DFT results

formula & space group & case & method & remark & result & lab value \\
\hline
c-silicon & - & S$_{\mathrm{Si}}$-Ni$_{\mathrm{i}}$ pair, in its lowest form at each charge & r²SCAN & - & (1+/0) donor level above the valence band 0.30 eV; pressure coefficient of the (+1/0) transition level relative to the valence band maximum -18 meV/GPa; pressure coefficient of E$_{C}$ − ε(+1/0) 0 meV/GPa & - \\
BN & F-43m & Si on B's site, net spin 0 μB at charge +1 and 1 μB at charge 0 & HISS & one charge is never the lowest (negative U); this method missed its lab check & (1+/0) donor level above the valence band 6.58 eV; (1+/0) donor level below the conduction band 0.07 eV & BN (cubic, F-43m): defect level below the conduction band 0.24 eV (single crystal, for Si, 298 to 873 K, donor, activation energy from resistance slope, resistance vs temperature) \\
interstitial Pt atom in fluorinated silicate glass (SiOF) containing 7% F & - & mean over cells' lowest sites & HSE06 on r2SCAN geometries & not checked against measurements; the glass is a bond-switching model & (2+/1+) double donor level above the valence band 1.81 eV; (1+/0) donor level above the valence band 3.31 eV; (0/1-) acceptor level above the valence band 5.90 eV & - \\
zinc blende cadmium telluride & - & point defect Ti$_{\mathrm{Cd}}$, net spin 1 μB at charge +1 and 2 μB at charge 0 & r²SCAN & this method missed its lab check & (1+/0) donor level above the valence band 0.67 eV; (1+/0) donor level below the conduction band 0.50 eV & - \\
theta-Al2O3 & C2/m & vacancy of Al, on the Al site with 4 O neighbours at a mean 1.77 Å, net spin 2 μB at charge -1 and 1 μB at charge -2, in a metastable form at charge -2 & DD-r2SCAN & - & (1-/2-) double acceptor level above the valence band 3.71 eV; (1-/2-) double acceptor level below the conduction band 4.94 eV & - \\
4H-silicon carbide & - & B$_{\mathrm{Si}}$-C$_{\mathrm{i}}$ pair, in its lowest form at each charge & HSE & its two charges lie on unlike sites or axes; not checked against measurements & (0/1-) acceptor level above the valence band 2.68 eV; pressure coefficient of the (0/-1) transition level relative to the valence band maximum -5 meV/GPa; pressure coefficient of E$_{C}$ − ε(0/-1) 7 meV/GPa & - \\
monoclinic Al$_{7}$BN$_{8}$ & Cm & point defect Pd$_{\mathrm{B}}$, an ordered alloy & HSE & less sure for a partly filled d or f shell; the host's gap may be too narrow & (2-/3-) triple acceptor level above the valence band 3.97 eV; (2-/3-) triple acceptor level below the conduction band 1.08 eV & - \\
orthorhombic Sb2Se3 & Pnma & interstitial Mo & r2SCAN+rVV10 with HSE06 band edges & a lower state may be missing; less sure for a partly filled d or f shell; a charge may not be stable & (3-/4-) transition level above the valence band 1.23 eV; (3-/4-) transition level below the conduction band 0.18 eV & - \\